{"formula": "baddeleyite-type hafnium oxide", "case": "pair made of interstitial H and Nb incorporated on the Hf sublattice, charge +1, spin 1/2, about C1 symmetry", "xc": "DD-PBE0 on HSE06 geometries", "net spin on all the H atoms [electrons]": 0.02, "net spin on all the Hf atoms [electrons]": 0.03, "net spin on all the Nb atoms [electrons]": 0.76, "net spin on all the O atoms [electrons]": 0.19}
{"formula": "HZO (HfZrO4)", "sg": "Pc", "case": "pair made of interstitial H and La incorporated on the Zr sublattice, polar orthorhombic phase, Hf and Zr in alternate (001) planes, charge -1, spin 1/2, about C1 symmetry", "xc": "r2SCAN on HSE06 geometries", "remark": "this charge is never the stable one", "net spin on all the H atoms [electrons]": 0.01, "net spin on all the Hf atoms [electrons]": 0.12, "net spin on all the La atoms [electrons]": 0.00, "net spin on all the O atoms [electrons]": 0.29, "net spin on all the Zr atoms [electrons]": 0.58}